Simulation summary

- Mn5Rh [P-62m]: DFT (PBEsol) enthalpy of formation -0.05 eV/atom
- Sn2TeSe6, Te_Sn⁰ center in a sheet, 27-atom cell: hybrid DFT (HSE06) out-of-plane distance between the outermost atoms 3.305 angstrom, mean outward NN displacement Δr around the defect 0.078 angstrom, maximum host-atom displacement 0.143 angstrom
- TiPdIn [P63/mmc], (10-10) surface, 8.0 Å film: r²SCAN+D3(BJ) specific surface energy 2.08 J/m²
- scheelite-type KTcO4 [I41/a], (001) facet, 6.3 Å film: DFT (LDA) E_vac − E_CBM 4.17 eV
- Au2SiTe4 [I-42m]: PET-OMat-S (machine-learned potential) (remark: without LO-TO splitting) maximum zone-center phonon frequency (no LO-TO splitting) 321 1/cm
- B2 TiRu [Pm-3m], Pb substituting for Ru, 6.25% Pb: vdW-DF-cx DOS near E_F (about ±0.4 eV) 0.460 states/eV per atom
- Ga2CrAlO6 [R3]: DFT (PBEsol) mass per unit volume 5.557 g/cm^3, avg. NN distance r_NN 1.906 angstrom, cell parameter a 4.942 angstrom, length of lattice vector c 13.33 angstrom, avg. distance from Ga to its 6 NNs 2.012 angstrom
- MnAu5Al [P4/mmm], Zn_Mn center, 1 in 4: DFT (PBEsol) ΔE_sub -0.50 eV
- Sn2Ge3 [Cm], Mn substituting for Sn (next to 3 Ge and 1 Sn), 1 in 12: r²SCAN+rVV10 DOS near E_F (about ±0.4 eV) 0.177 states/eV per atom, degree of spin polarisation around E_F 28.75 %, net μ_spin per cell 3.824 Bohr magnetons, maximum local spin moment 3.986 Bohr magnetons
- Au3Ag3Ga [P63/m], (10-11) facet, 7.6 Å film: hybrid DFT (HSE06) work function Φ 4.51 eV
- ordered Sc0.125Ga0.5Al0.375N [Cm], Ga_Al⁰ center (site 2 of 3), 32-atom cell, from the pure elements: SCAN+rVV10 (remark: doubtful: it includes the strain energy of another functional's geometry) defect formation energy 2.10 eV
- Cu11Al [P-62m], Au_Cu center (site 4 of 4), 1 in 33: hybrid DFT (HSE06) ΔE_sub -0.18 eV
- Mg4La2IrCu [Amm2], neutral O interstitial, 24-atom cell, from the pure elements: r²SCAN+D3(BJ) (remark: doubtful: it includes the strain energy of another functional's geometry) defect formation energy -5.11 eV
- hexagonal WSi2, S_Si center, 16.7% S: DFT (r2SCAN) calculated HOMO-LUMO energy gap ΔE_HL 0.000 eV
- Ru3Ir2NiAl2 [P4/mmm]: SevenNet-0 (machine-learned potential) polycrystalline shear modulus in the Voigt-Reuss-Hill approximation 66.24 GPa, Young's modulus (Voigt–Reuss–Hill average) 181.2 GPa, c11 330.2 GPa, c12 196.5 GPa, c13 198.8 GPa, c33 239.8 GPa
- Mg6GaSn [P4/mmm], C_i⁰ center, 32-atom cell: SCAN+rVV10 DOS near E_F (about ±0.4 eV) 0.360 states/eV per atom
- Sc4SbTe3 [Cmmm], Sn_Sb center, 1 in 4: MACE-MPA-0 (machine-learned potential) ΔE_sub 0.49 eV
- Th2NBiO [I-4m2]: DFT (PBEsol) bulk elastic modulus 101 GPa
- GeP [R3m], 2D slab, 3 layers: BEEF-vdW (remark: doubtful) E_vac − E_CBM 4.77 eV
- chalcopyrite ZnSnAs2 [I-42d], Ga_Sn center, 1 in 8: DFT (r2SCAN) ΔE_sub -0.07 eV
- LaAg2Zn [R-3m], (10-10) facet, 7.9 Å film: DFT (r2SCAN) (remark: doubtful: the cells may differ in a second way, such as a distortion that only some of them made, so their differences needn't come from the stated change) DOS near E_F (about ±0.2 eV) 0.728 states/eV per atom
- Au3Sn3Bi [R-3], (0001) facet, 12.1 Å film: HISS (remark: doubtful: it includes the strain energy of another functional's geometry) specific surface energy 0.41 J/m²
- AuCu4In [F-43m], Pb substituting for In, 1 in 4: DFT (r2SCAN) cell parameter a 6.992 angstrom, ⟨d_NN⟩ (dopant site, 16-fold coordination) 2.972 angstrom, volume change per atom 1.341 %
- Sc2CS [R-3m], V_S⁰ center, 28-atom cell, from the pure elements: hybrid DFT (HSE06) (remark: doubtful: it includes the strain energy of another functional's geometry) defect formation energy 4.17 eV